Q: What does DFT (r2SCAN) give for cubic P2Te3Y4 (P-43m, cubic)?
A: The electron band mass is 0.28 m0.

Task: estimate the PBE+D3(BJ) result for CaBrCl (P2/m) (+2.4% biaxial strain in the (001) plane, other dimensions held).
Answer: directionally averaged hole effective mass (harmonic mean) 2.132 m0

Task: estimate the DFT (PBE) result for hexagonal niobium tantalum nitride NbTaN2 (P-6m2, hexagonal).
Answer: ρ_calc 11.46 g/cc, mean nearest-neighbour (NN) spacing 2.233 angstrom, lattice parameter a 2.956 angstrom, unit-cell edge length c 5.783 angstrom and mean Ta-site bond distance (CN = 6) 2.230 angstrom

Q: What does PW91 give for hcp Cd (P6_3/mmc, hexagonal) (at 1.5 GPa)?
A: The average DOS within approximately ±0.2 eV of the Fermi level is 0.217 states/eV per atom and the avg. Fermi velocity vF is 14.26 10⁵ m/s.

Q: What does DFT-LDA give for orthorhombic hafnium titanium vanadium nitride Hf2TiVN4 (Cmmm, orthorhombic) (+2% biaxial strain in the (001) plane)?
A: The magnetic moment is 0.10 μB/atom.

Task: estimate the rigid-ion Morse (force field) result for cubic perovskite CaO3Sn.
Answer: min. optical phonon freq. at Γ (imag. as negative) -37.85 1/cm

Q: What does DFT (PBE) give for monoclinic Ca2GeO4 (P2_1/c, monoclinic) (remark: doubtful: it includes the strain energy of another functional's geometry)?
A: The enthalpy of formation is -2.53 eV atom⁻¹.

Q: What does PBE+D3 give for trigonal In4SSe2Te (P3m1, trigonal) (P3m1 order with 25% unlike pairs) (remark: doubtful: it includes the strain energy of another functional's geometry)?
A: The total energy with respect to the P3m1 configuration with 0% unlike-atom pairs is -0.582 meV per atom.